bare a-Al2O3, HfCl4 adsorbed, supercell area 1.11 nm², p_gas = 10 Pa by transition-state theory on rev-vdW-DF2//r2SCAN+rVV10 (remark: this method missed its lab check on desorption; one patch of a glass that a learned potential made) → log10(θ) at adsorption-desorption equilibrium for the intact molecule, 250 °C, reactions ignored 0.0
Re3Ge7 (Cmcm, #63), relaxed using the r2SCAN functional, a the shortest axis and c the longest by r2SCAN + SOC + Boltzmann transport with a constant relaxation time (remark: the same calculation in r2SCAN missed its lab check on Hall coefficients for a constant mean free path; so anisotropic that a polycrystal's value can lie far from the mean) → weak-field ordinary Hall coefficient at 295 K with the magnetic field along the a axis -52.7 ×10⁻¹⁰ m³/C, ordinary low-field Hall coefficient RH for B ∥ b at 295 K (negative for electrons) -14.2 ×10⁻¹⁰ m³/C, low-field ordinary Hall coefficient RH at 295 K for B ∥ c -6.30 ×10⁻¹⁰ m³/C, directional mean of the ordinary Hall coefficient for ωcτ ≪ 1 at 295 K (RH < 0 for electrons) -24.4 ×10⁻¹⁰ m³/C